According to r2SCAN+rVV10, GaInN$_2$ [I$\bar{4}$2d] has a net spin moment of 0.0 μB/atom.
According to r2SCAN, Bi$_3$AgY$_5$ [P6$_3$/mcm] has a net spin moment of 0.2 μB/atom.
At the r2SCAN+rVV10 level, BiLi$_2$Rb [Pmmn] shows a net spin moment of 0.0 μB/atom.
At the r2SCAN level, Ni$_7$Mn$_4$Ge$_6$ [Im$\bar{3}$m] (remark: the magnetic order is undecided) shows a net spin moment of 0.0 μB/atom.
According to r2SCAN, Ta6Ni11CuHg2 [P4mm] (remark: the magnetic order is undecided) has a net spin moment of 0.0 μB/atom.
According to r2SCAN, BaCaU2Pt4 [P2/c] has a net spin moment of 0.0 μB/atom.
At the r2SCAN+rVV10 level, PbY2ThTe6 [C2/m] shows a net spin moment of 0.0 μB/atom.
At the r2SCAN level, Nd$_2$BI$_3$Br$_6$ [P6$_3$/mcm] (remark: 4f moments left out) shows a net spin moment of 0.0 μB/atom.
According to r2SCAN, HfHg [P21/m] has a net spin moment of 0.0 μB/atom.
At the r2SCAN+rVV10 level, Cu$_3$Ba$_3$CsP$_3$ [R3m] shows a net spin moment of 0.0 μB/atom.
At the r2SCAN level, V$_8$Ta$_6$Ge$_3$C$_{10}$As$_3$ [Pm] (remark: the magnetic order is undecided) shows a net spin moment of 0.0 μB/atom.
According to r2SCAN, Au$_{10}$MgRb$_3$ [P2/m] has a net spin moment of 0.0 μB/atom.
According to r2SCAN, Al$_2$La$_{10}$N$_5$ [P4/mmm] has a net spin moment of 0.0 μB/atom.
According to r2SCAN, HfCe$_2$O$_5$ [Pnma] (remark: the magnetic order is undecided) has a net spin moment of 0.2 μB/atom.
According to r2SCAN, Y$_2$SiO$_4$S [Pbcm] has a net spin moment of 0.0 μB/atom.
According to r2SCAN, MnNb$_{11}$Si$_{24}$ [C222] (remark: the magnetic order is undecided) has a net spin moment of 0.1 μB/atom.